Computed values

W2CuSn [P3] / r2SCAN / cell volume per atom: 19 Å3/atom
CoGeS3 [Cc] / r2SCAN / magnetization M: 0.0 μB per atom
TiSiOF6 [P-1] / r2SCAN+rVV10 / crystal density: 2.90 g/cm^3 / energy above the convex hull of competing phases: 16 meV atom⁻¹ / E_coh: 5.47 eV/atom
CuPtS2 [Pnnm] / r2SCAN+rVV10 / magnetization M: 0.0 μB per atom
Ag3ScO3 [P-1] / r2SCAN / heat of formation: -1.5 eV/atom
CrTaN2 [R-3m] / r2SCAN / magnetization M: 0.0 μB per atom
CdFe2S4 [P-3m1] / r2SCAN / cell volume per atom: 22 Å3/atom
W4CrSi3 [I4/mcm] / r2SCAN / cell volume per atom: 14 Å3/atom
BiRuO5 [P2_1] / r2SCAN+rVV10 / crystal density: 7.20 g/cm^3 / energy above the convex hull of competing phases: 127 meV atom⁻¹ / E_coh: 4.31 eV/atom
WCr2Be4B4 [I4/mmm] / r2SCAN / bulk modulus B: 204 GPa
BaSr5Zr6(BO3)12 [C2] / DD-r2SCANH with spin-orbit coupling / calculated band gap: 8.3 eV
Al4GeC2 [P-3m1] / r2SCAN / crystal density: 3.19 g/cm^3 / energy above the convex hull of competing phases: 263 meV atom⁻¹ / E_coh: 4.67 eV/atom / D(EF): 0.15 per eV per atom
Mn2Nb9S6 [P-62m] / r2SCAN+rVV10 / heat of formation: -0.8 eV/atom
GeNbSbO5 [P1] / r2SCAN+rVV10 / cell volume per atom: 13 Å3/atom
K5Hg3Sn2Bi [Cmc2_1] / HSE06 with spin-orbit coupling / minimum direct gap minus fundamental gap from HSE06 with spin-orbit coupling: 0.11 eV / Eg(HSE06) − Eg(HSE06+SOC): -0.30 eV / Eg (HSE06, no SOC): 0.00 eV
CsCrN2 [Fd-3m] / r2SCAN / calculated band gap: 0.0 eV